Calculated properties

With HSE06 hybrid DFT, we obtain for the neutral yttrium vacancy in cubic BaYB12 [Fm-3m] (calculated in a cell of 56 atoms) a density of states within about 0.4 eV of the Fermi level of 0.039 states/eV per atom. Calculations on tetragonal ordered Ba0.5Sr0.5Se0.75Te0.25 [I4/mmm] with GLLB-SC yield a mean electron effective mass of 0.41 m_e. With EAM (force field), we obtain for tetragonal Co3PdNi2(110) [P4/mmm] (3.5 Å thick film) a surface energy of 1.93 J/m2. Calculations on cubic Y6In2N(111) [Fm-3m] (22.1 Å thick film) with r2SCAN meta-GGA yield a density of states within about 0.2 eV of the Fermi level of 0.892 states/eV per atom. With optB88-vdW, we obtain for orthorhombic Mg2HgS3(010) [Fdd2] (12.1 Å thick film) (remark: doubtful: it includes the strain energy of another functional's geometry) a surface energy of 0.58 J/m2. Calculations on Ta4Re2MoIr [Pmmm] with HSE06 hybrid DFT yield a formation energy of -0.54 eV/atom. Calculations on tetragonal ordered SnSi1.5Ge1.5C [I-4m2] with DFT (PBEsol) (remark: without LO-TO splitting) yield a highest zone-center phonon frequency of 570 cm-1. Calculations on orthorhombic Ba2HgAsBi(100) [Cmc21] (9.5 Å thick film) with DFT (PBEsol) yield an ionization energy of 3.31 eV. Calculations on rhombohedral ordered Y2AgIn0.5Ga0.5(11-20) [R-3m] (7.7 Å thick film) with DFT (PBEsol) yield a density of states within about 0.2 eV of the Fermi level of 0.807 states/eV per atom. Calculations on the neutral lanthanum vacancy in tetragonal MgLa2YN [P4/mmm] (calculated in a cell of 30 atoms) with TM yield a density of states within about 0.4 eV of the Fermi level of 0.846 states/eV per atom. Calculations on gold replacing mercury in trigonal Mg3Cd2HgS6 [P3m1] (substitution level 1/4) with HSE06 hybrid DFT yield a calculated gap between filled and empty levels of 0.000 eV. With DFT (PBEsol), we obtain for nickel replacing indium in a sheet of InSbGeTe4 (substitution level 1/4) (remark: doubtful) a work function of 4.40 eV. Calculations on tetragonal SrPdZnGa2(100) [I-4m2] (8.7 Å thick film) with HISS (remark: doubtful: it includes the strain energy of another functional's geometry) yield a surface energy of 0.92 J/m2. With r2SCAN+SOC, we obtain for tetragonal ThAsS(100) [P4/nmm] (9.9 Å thick film) a work function of 4.09 eV. With r2SCAN+D3(BJ), we obtain for nitrogen replacing oxygen (3-fold site) in orthorhombic copper germanate (substitution level 1/18) (remark: not the ground state) a lattice constant a of 8.318 Å, a lattice constant b of 2.939 Å, a lattice constant c of 4.810 Å, a mean distance from the doped site to its 3 nearest neighbours of 1.861 Å and a change in volume per atom of 0.203 %. With HSE06 hybrid DFT, we obtain for rhombohedral BaOsF6(11-20) [R-3] (11.2 Å thick film) a calculated band gap of 1.87 eV. Calculations on a neutral silver self-interstitial in tetragonal Mg4La5Ag [P4/mmm] (40-atom supercell, elemental reference states) with PET-OMat-S (machine-learned potential) yield a formation energy of 0.69 eV. With PET-OMAD-S (machine-learned potential), we obtain for monoclinic Pt3Ge2Si2(001) [C2/m] (5.0 Å thick film) a surface energy of 1.15 J/m2. With rVV10, we obtain for Hf substituting for Bi (site 2 of 3) in Bi3SbSe3Te3 [Cm] (1 in 9) a substitution energy of -1.44 eV. Calculations on bismuth replacing tungsten in triclinic copper tungstate [P-1] (substitution level 1/4) with DFT (PBEsol) (remark: not the ground state; doubtful: two programs disagree under PBEsol) yield a substitution energy of 6.42 eV. With CAM-B3LYP, we obtain for the neutral antimony vacancy (3-fold site) in trigonal InSb2Se3 [P-3m1] (calculated in a cell of 48 atoms) (remark: doubtful) a calculated gap between filled and empty levels of 0.000 eV, a net spin moment of the cell of 0.500 μB and a largest spin moment on one atom of 0.100 μB. With HSE06 hybrid DFT, we obtain for a neutral titanium self-interstitial in monoclinic Lu2TiO5 [P21/m] (calculated in a cell of 32 atoms) a calculated widest gap near the Fermi level of 2.331 eV and a calculated gap between filled and empty levels of 0.000 eV. With PET-OMat-S (machine-learned potential), we obtain for tetragonal Zr4AuAg [P4/mmm] a volume of 21.4 Å³/atom. Calculations on monoclinic TaAu5(100) [C2/m] (17.9 Å thick film) with DFT-LDA yield a work function of 4.72 eV.